Simulation summary

W (space group Im-3m), Ru on W's site by RPBE on r²SCAN geometries (remark: not checked against measurements) => solution energy of Ru relative to bulk Ru 0.81 eV
amorphous InGaZnO4 (cooled at 3 K/ps), O atom (bonded to 1 In, 1 Ga and 2 Zn at 1.88 to 2.27 Å), defect-free, quenched sample 7 by HSE06 on r²SCAN geometries (remark: such values missed their lab check; a learned potential made the glass) => ¹⁷O NMR quadrupolar coupling parameter C_Q -3.06 MHz
reaction Rh(acac)(CO)2(g) + 3 (CH3)2NNH2(g) → Rh(s) + 3 CH3NCH2(g) + 3 HCN(g) + 4 CO(g) + 13/2 H2(g), acac: acetylacetonate by rev-vdW-DF2 (remark: this method missed its lab check, putting depositions too far uphill) => ΔE_elec of reaction 10.05 eV, reaction free energy ΔG(T = 200 °C, p_i = 1 bar for each gas) -0.53 eV, reaction free energy ΔG(T = 300 °C, p_i = 1 bar for each gas) -2.31 eV, reaction free energy ΔG(T = 400 °C, p_i = 1 bar for each gas) -4.11 eV
amorphous 4:2:3 indium-gallium-zinc oxide, In atom (bonded to 5 O; 3.51 Å from the defect) at an O vacancy holding one H (charge +1; as H on metal; the missing O was bonded to 2 In and 1 Zn; nearest metals In at 2.0 Å, Zn at 2.1 Å, In at 2.1 Å, Ga at 3.5 Å and In at 3.5 Å) by r2SCAN (remark: such values missed their lab check, which had only other elements; a learned potential made the glass) => C_Q(¹¹⁵In) 279 MHz, asymmetry parameter η of the electric field gradient tensor 0.67
bare Co(0001), Cl atom (in Cl3Hf; bonded to Hf; one of 2 alike) of the adsorbed product of the step HfCl4 → HfCl3* + Cl*, coverage 1.19 per nm² by r²SCAN+rVV10 (remark: the product may have lower forms) => length of the Cl–Hf bond 2.35 angstrom, z coordinate relative to the highest non-hydrogen atom of the slab without adsorbate 3.0 angstrom
amorphous Al2O3 with 7.2 OH/nm², tricarbonyl(trimethylenemethane)ruthenium adsorbed, 1.11 nm² surface unit cell by transition-state theory on rev-vdW-DF2//r²SCAN+rVV10 (remark: not checked against measurements; one patch of a glass that a learned potential made; the slab has a lower form) => Arrhenius E_a for molecular desorption at 250 °C 0.56 eV, common logarithm of k_des in s⁻¹ for the molecularly adsorbed species leaving intact at 150 °C 10.7, common logarithm of k_des in s⁻¹ for the molecularly adsorbed species leaving intact at 250 °C 12.0, common logarithm of k_des in s⁻¹ for the molecularly adsorbed species leaving intact at 350 °C 12.9
(2×1) reconstruction of clean Si(001), band of the rock of PH2 bonded to Si (one mode per cell) at the reacting site after the step PH3(g) → PH2* + H* (at the two atoms of one dimer (bare Si and bare Ge)), 2.4 nm² supercell by rev-vdW-DF2 (remark: the product may have lower forms) => harm. freq. 671 cm-1
4H-silicon carbide, (v_Si–F_C) defect complex, energetically preferred configuration in each charge state by DD-r²SCAN (remark: not checked against measurements) => relaxation volume in charge state 0 3.5 Å3, strain derivative of the formation energy in charge state 0 under tensile biaxial strain in the (001) plane -58 meV/%, rate of change of the formation energy with uniaxial-stress tensile strain along [100], q = 0, lowest value over orientations -44 meV/%, maximum ∂E_form/∂ε over orientations, uniaxial tension along [100] with lateral relaxation, charge state 0 10 meV/%
aqueous cleavage of the Si-O bond of SiF2-O in the ring SiF2O(SiH2O)3 (a cluster model of SiO2) by HF with H3O⁺, explicit solvation by 3 extra waters, 1 molar etchant in preassociated form, associative channel by ωB97M-V/SMD//B3LYP-D4 (remark: this method missed its lab check) => third-step (Si–O bond scission) transition-state electronic energy relative to the reactants at infinite separation -25.9 kJ/mol, electronic energy change from the isolated reactants to the product complex -44.6 kJ/mol
Sb_i in amorphous Al2O3, charge -1, Fermi level at the gap centre, ⟨lowest-energy site⟩ averaged over the simulation cells by r²SCAN+rVV10 on r²SCAN geometries (remark: not checked against measurements; a learned potential made the glass) => solution energy relative to bulk Sb 3.82 eV, dissolution energy with respect to a free Sb atom 1.03 eV
Br loss from Ta(NH3)Br3* to give Ta(NH3)Br2* and Br* on the N-terminated (10-11) facet of epsilon-TaN by optB88-vdW//rev-vdW-DF2 (remark: the same calculation in rev-vdW-DF2 missed its lab check) => barrier height from the adsorbed reactant to the transition state 0.16 eV
niobium (space group Im-3m, no. 229), Co_Nb by r2SCAN (remark: not checked against measurements) => solution energy of Co relative to bulk Co 0.05 eV
amorphous In-Ga-Zn oxide (In:Ga:Zn = 4:1:1), In atom (bonded to 6 O; 3.88 Å from the defect) at an O vacancy (charge +2; the missing O was bonded to 4 In; nearest metals In at 2.3 Å, In at 2.3 Å, In at 2.5 Å, In at 2.6 Å and Ga at 3.7 Å) by r2SCAN (remark: not checked against measurements; a learned potential made the glass; without the cell's charged background, about 0.2 eV higher per unit of positive charge; with the core hole its sign may differ) => initial-state In 1s core-level binding energy shift relative to the In average in the defect-free film -0.17 eV, defect-induced initial-state shift in the In 1s binding energy of the same atom 0.09 eV
zinc oxide, H_O, defect charge +1, concentration 1e20 cm⁻³, carrier-phonon scattering not included by r²SCAN + T-matrix and Boltzmann transport (remark: this method missed its lab check on dopants that give free carriers; rough, as an atom is too loosely held to be harmonic) => average inverse relaxation time for phonon-defect scattering at 1.5 THz (mass term only) 0.039 ns⁻¹, average inverse relaxation time for phonon-defect scattering at 2 THz (mass term only) 0.11 ns⁻¹, average inverse relaxation time for phonon-defect scattering at 3 THz (mass term only) 0.90 ns⁻¹, average inverse relaxation time for phonon-defect scattering at 4 THz (mass term only) 0.95 ns⁻¹
unsupported (001) nanosheet comprising 2 cationic layers of orthorhombic Pca21-HfO2, 26 Å² surface cell with 1 F⁻ attached to the positive face and F on 1 of the negative face's O sites, polar along [001], faces identified by polarization as cut by r²SCAN on r²SCAN+rVV10 geometries (remark: not checked against measurements; the film left that phase as it relaxed, and what it became depends on the search) => area-normalized excess energy ΔE/2A (average of both faces, relative to the crystal and free HF and H2O at 0 K) 0.920 J/m², E_rel w.r.t. bulk monoclinic P21/c, HF(g) and H2O(g) at 0 K 814.1 meV per cation, E_vac at the face with positive polarisation charge referenced to E_vac at the face with negative polarisation charge 1.00 eV
initially bare TiN(111), ending in Ti, after replacing 6.5 N per nm² by 3 Cl each, surface unit cell of 0.93 nm² by RPBE//r²SCAN+rVV10 (remark: a rebuilt layer, which a real surface needn't reach; its electronic state is in doubt; r2SCAN+rVV10's magnetism here may be an artefact; the slab may be too thin) => work function 4.72 eV, Φ(modified) − Φ(unmodified) 0.37 eV
TiN/o-Hf0.5Zr0.5O2/TiN stack in short circuit ((001)-oriented Pca2_1 film, Ti-terminated (111) electrodes), 8-cation-layer single-domain film, chemically ordered alloy, rock-salt TiN electrodes strained to match it, abrupt interfaces, polarization relative to cubic fluorite, O-enriched top interface (1/6 atom added per outermost cation), polarized toward the bottom electrode by spin-polarized r²SCAN+rVV10 on geometries relaxed without spin (remark: the same calculation in HSE06 missed its lab check; the film became distorted at an interface) => n-type SBH (polarization away from the interface) 0.75 eV, electron barrier height for polarization directed toward the interface 0.53 eV, hole Schottky barrier height with polarization pointing away from the interface 3.83 eV, hole barrier height for polarization directed toward the interface 4.06 eV
reaction dmap* → CH3N(CH3)CH2C(CH3)O* + H* on Ni-terminated δ-Ni2Si(100) (axes b < a < c), dmap: 1-dimethylamino-2-propoxide by optB88-vdW//rev-vdW-DF2 (remark: the same calculation in rev-vdW-DF2 missed its lab check) => barrier height from the adsorbed reactant to the transition state 1.17 eV
amorphous Ga2O3, one H2 molecule, at one cell's bottleneck, in a ring of 5 Ga and 5 O atoms, centred 1.58 Å from the nearest atom of the undisturbed glass, closest contact H to O 1.95 Å, at the transition state by r²SCAN+rVV10 (remark: a learned potential made the glass; bonds of the glass change; for the intact gas, which may also react with the glass) => highest harmonic frequency of the guest (host atoms fixed) 4260 cm-1, 2nd highest harmonic normal-mode frequency of the gas species with the glass network fixed 960 cm-1, 3rd largest harmonic wavenumber of the guest species with the host immobilized 810 cm-1, 4th highest guest harmonic frequency in the frozen-host approximation 730 cm-1, 5th highest guest harmonic frequency in the frozen-host approximation 470 cm-1
addition RuO4(g) + NH3(g) → RuO2(NH2O)(OH)(g) by PBE0-D3(BJ)//ωB97X-D3(BJ) (remark: not checked against measurements; part of the path wasn't followed, so the barrier may be higher) => Δ‡H at 298 K (singlet PES, referenced to separated reactants) 73.8 kJ/mol
aqueous Si–O scission in a Si(OH)2F-OSiH3 cluster used to model SiO2 (H2O as the attacking species, ethylenediamine as the promoter), 3 added explicit waters, c(etchant) = 1 mol/L, along the associative path by LC-ωPBE-D3(BJ)/SMD//B3LYP-D4 (remark: this method missed its lab check) => ΔG‡(25 °C, largest rise from reactants or any earlier minimum) 44.6 kJ/mol, log10 of the pseudo-first-order Eyring rate constant per bond in s⁻¹ at 25 °C and 1 mol/L etchant 5.0
gaseous Ge(O)H⁺, singlet, rearranged, cation of: hydridooxogermanium by ωB97X-D3(BJ) => zero-point vibrational energy (ZPVE) 0.318 eV
subsurface N_i beneath Al/Sc-terminated Al3Sc(111), N: 1.1 at./nm², strongest-binding site 2.15–4.3 Å deep by r²SCAN+rVV10 on rescaled rev-vdW-DF2 geometries (remark: the same calculation in rev-vdW-DF2 missed its lab check on pure metals) => reaction energy ΔE for NH3(g) → absorbed N + 3/2 H2(g) (ΔE < 0 exothermic) -0.11 eV, energy relative to the N adatom 0.26 eV
amorphous In-Ga-Zn oxide (In:Ga:Zn = 5:1:3), O vacancy (charge +1; the missing O was bonded to 2 In and 2 Zn; nearest metals Zn at 1.7 Å, In at 2.1 Å, In at 2.2 Å, Zn at 2.9 Å and Zn at 3.4 Å) by HSE06 on r²SCAN geometries (remark: not checked against measurements; a learned potential made the glass; the structure isn't a minimum in HSE06; it may ionize in a larger cell; this form is never the stable one in HSE06) => second-moment width √M_2 of the full In, Ga and H ESR hyperfine envelope 167.3 mT, standard deviation of the full EPR spectrum due to In, Ga and H hyperfine splittings excluding the largest-contributing nucleus 30.8 mT, PR_spin (fraction of cell, ≈170 atoms) 0.075
gas-phase reaction Al(EtCp)Cl2 → Al(cyclo[C(CH2)CHCHCHCH])Cl2 + CH3 by ωB97M(2)//PBE0-D3(BJ) (remark: not checked against measurements) => heat of reaction, ΔH, at 298 K 343.1 kJ/mol
an intermediate of the gas-phase silylation SiH3N(CH3)2 + SiHCl3 → SiH3SiCl3 + HN(CH3)2, singlet, whose only reacting bonds are the old Si-N and the new H-N by ωB97X-D3(BJ) => d(Si–N) for the bond broken by the reaction 1.85 angstrom, Mayer bond order (MBO) of the Si–N bond cleaved during the reaction 0.81, d(H–Si) for the bond broken by the reaction 2.77 angstrom, Mayer bond order (MBO) of the H–Si bond cleaved during the reaction 0.00, interatomic distance for the Si-Si bond made in the reaction 4.47 angstrom, bond order (Mayer) of the Si-Si bond created by the reaction 0.00
B2 PdBe, at the r2SCAN equilibrium geometry by LAK + Boltzmann transport with a constant mean free path (remark: not checked against measurements; the lattice has imaginary phonons at 295 K in one or more functionals) => transverse orbital magnetoresistance Δρ/ρ at Bλ = 100 T nm (averaged over three axes) 0.67 %, transverse orbital magnetoresistance Δρ/ρ at Bλ = 1000 T nm (averaged over three axes) 21 %, orbital Δρ/ρ (B ∥ I, three-axis average, Bℓ = 100 T nm) 0.076 %, orbital Δρ/ρ (B ∥ I, three-axis average, Bℓ = 1000 T nm) 2.3 %
dipolar dissociation (DD) channel e⁻ + CFClI → I⁻ + [CFCl]⁺ + e⁻ (gas phase) by PBE0-D3(BJ)//ωB97X-D3(BJ) (remark: not checked against measurements) => thermodynamic threshold (T = 0 K) 8.46 eV
shorted thin-film capacitor of wurtzite-structured AlN(0001) with Ti-terminated TiC(111) as top and bottom electrodes, 8 cation monolayers, rocksalt TiC epitaxially strained to the film, atomically sharp interfaces, monodomain, layers counted along P by r²SCAN+rVV10 (remark: not checked against measurements) => out-of-plane polar offset Δz(cation–anion) at cation plane 1 0.59 angstrom, out-of-plane polar offset Δz(cation–anion) at cation plane 2 0.60 angstrom, out-of-plane polar offset Δz(cation–anion) at cation plane 3 0.60 angstrom, out-of-plane polar offset Δz(cation–anion) at cation plane 4 0.60 angstrom, out-of-plane polar offset Δz(cation–anion) at cation plane 5 0.60 angstrom, out-of-plane polar offset Δz(cation–anion) at cation plane 6 0.60 angstrom
the Σ43 (335)[1-10] symmetric tilt grain boundary in diamond-cubic Ge by PBEsol (remark: not checked against measurements; may depend on the cell's size) => work of separation into two free surfaces 1.80 J/m²
TiHCpCl2 adsorbed on Al-terminated Al3Ti(110) by rev-vdW-DF2 => intramolecular Ti–Cl bond length of the adsorbed species 2.56 angstrom, intramolecular Ti–H bond length of the adsorbed species 1.88 angstrom
unimolecular decomposition of HfCl4(CO)(g) to HfCl3(CO)(g) and Cl(g) by r²SCAN-D4//ωB97X-D3(BJ) (remark: not checked against measurements) => BDE(0 K) 4.47 eV